## Cs5InTe3 (space group #1)
DFT-r2SCAN results
net moment: 0.0 μB per atom

## MnGaSi (space group Cmmm)
DFT-r2SCAN results
density: 5.93 g/cm³
energy above competing phases: 93 meV/atom
cohesive energy: 3.71 eV/atom
states at Fermi level: 0.19 per eV per atom

## MnTiN2 (space group P2/c), (10-1) surface
DFT-r2SCAN results
surface energy: 1.0 J/m²

## AuScTe3 (space group #10)
a learned potential, on a structure that the potential relaxed and DFT didn't results
volume by a learned potential, on a structure that it relaxed and DFT didn't: 29.66 Å³ per atom
formation energy by a learned potential, on a structure that it relaxed and DFT didn't: -0.596 eV per atom
energy above rivals by a learned potential, on a structure that it relaxed and DFT didn't: 128 meV per atom

## CdTh5Te4 (space group #123)
r2SCAN+rVV10 results
shear modulus: 46 GPa
Young's modulus: 117 GPa

## CoSnF7 (space group #74)
r2SCAN+U+rVV10 results
volume: 14 Å³ per atom

## BiCu2InTe4 (space group C2/m)
r2SCAN+rVV10 results
net moment: 0.0 μB per atom

## Co2GaAl (space group P4/mmm)
DFT-r2SCAN results
net moment: 0.0 μB per atom